r2SCAN+rVV10 with HSE06 band edges run on monolayer GaTe/Tl(10-10) interface (remark: this method failed a lab check: a barrier's change between two contacts, against spectra) finished: barrier height Φ_Bn = 0.41 eV, barrier height Φ_Bp = 1.713 eV
r2SCAN+rVV10 with HSE06 band edges run on Fm-3m ScSe(100) on P4/nmm Ba2OTe(001) (remark: this method failed a lab check: a barrier's change between two metals on one substrate) finished: barrier height Φ_Bn = 0.70 eV, barrier height Φ_Bp = 1.72 eV
r2SCAN+rVV10 with HSE06 band edges run on PtGe(011)/Pb3O4(110) interface (remark: this method failed a lab check: a barrier's change between two metals on one substrate) finished: barrier height Φ_Bn = 0.15 eV, barrier height Φ_Bp = 1.59 eV
HSE06 with spin–orbit coupling run on Al0.0625Ga0.9375As/Al0.6875Ga0.3125As on GaAs(001) finished: CBM of Al0.6875Ga0.3125As relative to Al0.0625Ga0.9375As = 0.221 eV, VBM of Al0.0625Ga0.9375As relative to Al0.6875Ga0.3125As = 0.360 eV, calculated E_g(Al0.0625Ga0.9375As) = 1.373 eV, calculated E_g(Al0.6875Ga0.3125As) = 1.954 eV
r2SCAN+rVV10 run on P63mc AlN(10-10) on Pm-3m CsBr(100) finished: work of separation per unit area = 0.55 J/m^2, shortest distance across the interface = 2.42 Å, interface dipole Δ = 1.67 eV
r2SCAN run on ScRe2 contact to ZnO(10-10) finished: specific interface energy γ_i = -1.50 J/m^2
r2SCAN run on crystalline MoTaN2 gate electrode on a-HfO2, with 7 O/nm² at the interface (remark: a learned potential made the glass; this method failed its lab check) finished: effective work function of the metal on the dielectric = 5.191 eV
a dielectric-dependent hybrid with spin–orbit coupling run on PbSnO3/SrZr0.75Hf0.25O3 heterostructure, (001) orientation, at the in-plane lattice constant of SrHf0.75Ti0.25O3 finished: VBM of PbSnO3 relative to SrZr0.75Hf0.25O3 = 1.072 eV, calculated E_g(PbSnO3) = 3.019 eV, calculated E_g(SrZr0.75Hf0.25O3) = 6.002 eV
r2SCAN with HSE06 band edges run on Os contact to F-terminated diamond(001) (remark: this method failed its lab check) finished: barrier height Φ_Bn = 2.35 eV, barrier height Φ_Bp = 2.94 eV
r2SCAN+rVV10 with HSE06 band edges run on Pt2Ge(10-10)/BaNiF6(10-10) interface (remark: this method failed a lab check: a barrier's change between two metals on one substrate) finished: barrier height Φ_Bn = 0.49 eV, barrier height Φ_Bp = 3.49 eV
r2SCAN+rVV10 with HSE06 band edges run on LiB3O5(100)/rhombohedral LaAlO3(11-20) finished: VBM of LiB3O5 relative to LaAlO3 = -1.24 eV, CBM of LiB3O5 relative to LaAlO3 = 1.94 eV
r2SCAN run on Sc2Pt contact to InAs(001) finished: specific interface energy γ_i = -0.66 J/m^2